When ordered Na₀.₅Li₀.₅Se₀.₂₅S₀.₇₅ (P3m1) is calculated with SCAN (remark: doubtful: it includes the strain energy of another functional's geometry), the mixing enthalpy with respect to P3m1 NaLiS₂ and P3m1 NaLiSe₂ is -3.892 meV atom⁻¹.